Calculated properties

BiTlF6 in Fm-3m (-2.4% uniaxial strain along [001]) was studied in GLLB-SC (remark: doubtful: the differences between the cells may be largely numerical noise or rounding), where its hole effective mass (harmonic mean over directions) equals 0.967 m₀.

Within PBEsol+D3, Rb2SiAsP in Ima2, no. 46 is found to have a hole effective mass (harmonic mean over directions) of 0.792 m₀.

Rb2TeO4 in I4/mmm was studied in LMBJ (remark: doubtful), where its hole effective mass (harmonic mean over directions) equals 3.372 m₀.

alpha-NiMoO4 in C2/m (+2.4% biaxial strain in the (100) plane) was studied in HSE06 (remark: doubtful), where its hole effective mass (harmonic mean over directions) equals 1.842 m₀.

SnO2 in I4/m, no. 87 (using the PbO2 cell parameters) was studied in r2SCAN, where its hole effective mass (harmonic mean over directions) equals 5.221 m₀.

ordered InP0.2As0.6Sb0.2 in Imm2, no. 44 was studied in HSE12s+SOC (remark: doubtful: the gap is so narrow that the bands may be inverted), where its hole effective mass (harmonic mean over directions) equals 0.050 m₀.

Ge3AsO4F3 in R3, no. 146 was studied in r2SCAN, where its hole effective mass (harmonic mean over directions) equals 2.346 m₀.

ordered MgCu2Si0.5Ge0.5S3Se in Cm, no. 8 (at 15 gigapascals) was studied in r2SCAN, where its hole effective mass (harmonic mean over directions) equals 0.591 m₀.

MgCd6S7 in R3m, no. 160 ((0001) plane strained biaxially by -0.75%) was studied in r2SCAN, where its hole effective mass (harmonic mean over directions) equals 0.488 m₀, its elastic strain energy equals 1.012 meV/atom and its direction-averaged in-plane stress σ_ip (positive for tension) equals -0.733 GPa.

CaSn2Te3 in P-3m1, no. 164 ((0001)-plane biaxial strain: +2%, cell clamped out of plane) was studied in LDA, where its hole effective mass (harmonic mean over directions) equals 0.122 m₀, its elastic strain energy equals 7.732 meV/atom and its direction-averaged in-plane stress σ_ip (positive for tension) equals 1.937 GPa.

Within LDA, PbSrSc4O8 in P-31m (remark: doubtful) is found to have a hole effective mass (harmonic mean over directions) of 3.197 m₀.

Within PBEsol, FrRb2SbTe4 in I-42m, no. 121 is found to have a hole effective mass (harmonic mean over directions) of 1.109 m₀.

orthorhombic tridymite (SiO2) in C222_1, no. 20 was studied in HSE06 (remark: doubtful), where its hole effective mass (harmonic mean over directions) equals 2.154 m₀.

fcc Ar in Fm-3m, no. 225 (at 3 gigapascals) was studied in vdW-DF3-opt2 (remark: doubtful), where its hole effective mass (harmonic mean over directions) equals 1.592 m₀.

Mn2SiSe4 in I-42m, no. 121 was studied in HSE06 (remark: doubtful), where its hole effective mass (harmonic mean over directions) equals 1.424 m₀.

Within r2SCAN, C6H7BrO3 in P1 (remark: doubtful) is found to have a hole effective mass (harmonic mean over directions) of 4.395 m₀.